Calculated properties

* K2Y4Cu4Se9 [C2/m], Cu_{i}[0], 38-atom simulation cell, with respect to the elemental phases: DFT-r2SCAN formation energy 1.61 eV
* Ir2Pt2Cu3 [P-1]: r²SCAN+rVV10 density of states within about 0.4 eV of the Fermi level 0.834 states/eV per atom
* VRuCoGa [F-43m]: MACE-MPA-0 (machine-learned potential) formation energy -0.37 eV/atom
* Ba2Nb5O9 [P4/mmm], Ta_{Nb} (5-fold site), substituted fraction x = 1/10: DFT-HSE06 density of states within about 0.4 eV of the Fermi level 0.118 states/eV per atom
* AgCu5 [P4/mmm]: DFT-r2SCAN density of states within about 0.2 eV of the Fermi level 0.286 states/eV per atom
* SrCuSb [P6_3/mmc]: PET-OMat-S (machine-learned potential) formation energy -0.69 eV/atom
* Au6Ag5Ge [C2/m], (010) surface, 8.6 Å film: DFT-r2SCAN surface energy 1.01 J/m2
* Li6Be3SiGe2 [Imm2]: SevenNet-l3i5 (machine-learned potential) formation energy -0.22 eV/atom
* CaPt2In7 [Fmmm], Zn_{In} (12-fold site), substituted fraction x = 1/21: DFT-PBEsol (remark: doubtful: it relaxed to a cell whose proportions differ from the given one's by over 8%) substitution energy 0.45 eV
* ordered FeGa0.5Al0.5 [P4/mmm], V_{Al}[0], 32-atom simulation cell, with respect to the elemental phases: PET-OMat-S (machine-learned potential) formation energy 2.06 eV
* Co2ZrSi2 [I4/mmm], Ga_{Co}, substituted fraction x = 1/10: DFT-HSE06 density of states within about 0.4 eV of the Fermi level 0.331 states/eV per atom
* WTi2SiC4 [Pm]: DFT-r2SCAN mean distance from W to its 4 nearest neighbours 2.026 Å
* ordered Ga0.5Al0.5Se0.5S0.5 [P-3m1]: HSE06+D3 (remark: doubtful: the cells may differ in a second way, such as a distortion that only some of them made, so their differences needn't come from the stated change) calculated smallest direct gap 2.835 eV
* cubic BaSnO3 [Pm-3m], Cu_{i}[0], 40-atom supercell: DFT-HSE06 calculated widest gap near the Fermi level 1.517 eV, calculated gap between filled and empty levels 0.000 eV [observed: undoped BaSnO3 (perovskite, Pm-3m): band gap = 3.0 eV (approximate)]
* MoIr4Cu3Al4 [C2], (100) surface, 4.1 Å film: DFT-r2SCAN density of states within about 0.2 eV of the Fermi level 0.695 states/eV per atom
* FeSi-type RuSi [P213], Pt substituting for Si, 1 in 16: DFT-r2SCAN substitution energy 3.00 eV
* Yb3Pt4 [R-3], V_{Pt}[0] (site 2 of 3), 28-atom simulation cell, Yb-rich chemical potentials: AM05 (remark: doubtful: it includes the strain energy of another functional's geometry) formation energy -0.45 eV
* Ti4C2AsSe [P-6m2]: DFT-PBEsol density of states within about 0.4 eV of the Fermi level 0.466 states/eV per atom
* Ni7Li5 [Pmm2]: MACE-MPA-0 (machine-learned potential) bulk modulus 72 GPa
* CoO2 [R-3m], atomically thin sheet, 4L: HSE06+D3(BJ) ionization potential 9.35 eV
* SnSi3CGe3 [R3m], (11-20)-oriented surface, 7.6 Å thick layer: DFT (LDA) surface energy 1.36 J/m2
* Ca3SiO [Imma], Sc_{Ca} (11-fold site), 4.17% Sc-doped: DFT-r2SCAN (remark: doubtful) net spin moment of the cell 0.111 μB, largest spin moment on one atom 0.061 μB
* HfPt2Cu, slab cut parallel to the (100) plane, ~8 Å thick ({110} of the parent tetragonal lattice): DFT-HSE06 density of states within about 0.2 eV of the Fermi level 0.679 states/eV per atom
* Sr3Sn2GeF18 [Immm]: DFT-PBEsol electron effective mass 0.78 m_e
* Zr2Ge [P31m], neutral Ge vacancy (site 1 of 2), 27-atom cell: optB88-vdW density of states within about 0.4 eV of the Fermi level 0.908 states/eV per atom
* Cu2SiTe4 [I-42m]: DFT-r2SCAN density of states within about 0.4 eV of the Fermi level 0.603 states/eV per atom
* MgCdTe2 [C2/m], (010) surface, 6.3 Å film: DFT-r2SCAN (remark: doubtful) density of states within about 0.2 eV of the Fermi level 0.216 states/eV per atom
* Y3Sb2S [P-3m1], (10-10)-oriented surface, 14.4 Å thick layer: DFT-r2SCAN mean distance to the nearest neighbour 2.870 Å, distance between the film's outermost nuclei 13.67 Å, shortest distance between two atoms 2.624 Å
* Sc2AlNbO7 [Cm]: DFT-PBEsol elastic Debye temperature 508.8 K
* Cs2LiCrBr6 [P-3m1], (11-20)-oriented surface, 11.2 Å thick layer: DFT-PBEsol electron affinity 4.46 eV
* In4Ga2As5Sb [P1], V_{In}[0] (site 1 of 4), 24-atom simulation cell, with respect to the elemental phases: r²SCAN+rVV10 (remark: doubtful: it includes the strain energy of another functional's geometry) formation energy 3.63 eV
* CaRuGa2 [Pnma], (100)-oriented surface, 11.0 Å thick layer: r²SCAN-L work function 4.03 eV